Calculated properties

Compound & Symmetry & Theory & Remark & Formation enthalpy [eV/atom] \\
\hline
CoPt6Sn & P4/mmm, tetragonal & PET-OMat-S (machine-learned potential) & - & -0.2 \\
Hf2TlC MAX phase & - & AM05 & doubtful: it includes the strain energy of another functional's geometry & -0.7 \\
TiNbSn2As2 & P4mm, tetragonal & PBEsol & - & -0.2 \\
PbCdSn2S4 & Imma & PET-OMat-S (machine-learned potential) & - & -0.5 \\
Na2NiH4 & I4/mmm, tetragonal & PET-OMat-S (machine-learned potential) & - & -0.2 \\
LaPtSn2Si & I4mm & PET-OMat-S (machine-learned potential) & - & -0.7 \\
SrCuTe2 & Cmcm & N12 & doubtful: it includes the strain energy of another functional's geometry & -0.7 \\
LiHfNO & Pmmn & PBEsol & - & -2.3 \\
Fe3Ni2 & P-3m1 & PET-OMat-S (machine-learned potential) & - & 0.3 \\
TaTi5 & P6/mmm, hexagonal & r2SCAN+rVV10 & doubtful: it includes the strain energy of another functional's geometry & 0.0 \\
NiPd3 & P4/nmm & PET-OMat-S (machine-learned potential) & - & 0.0 \\
ordered CaZn2Al0.5Ga1.5 & C222, orthorhombic & optB86b-vdW & doubtful: it includes the strain energy of another functional's geometry & -0.3 \\